Calculated properties

Task: estimate the HSE06 result for La at the Al position in In3AlAs4 [P-43m] (an ordered alloy).
Answer: shortest La–As bond length, q = 0 2.86 Å and La dopant offset from the lattice site at q = 0 0.08 Å